{"compound": "C₇H₅NO₅Sr", "space_group": "P-1, no. 2", "system": "electron transport", "method": "HSE06 + spin-orbit coupling", "remark": "The electrons are so heavy that they may hop rather than move in bands, which the calculation assumes", "max. power factor/τ (T = 300 K) [×10¹⁰ W/(m K² s)]": 4.7, "max. power factor/τ (T = 600 K) [×10¹⁰ W/(m K² s)]": 5.0, "max. power factor/τ (T = 900 K) [×10¹⁰ W/(m K² s)]": 5.3}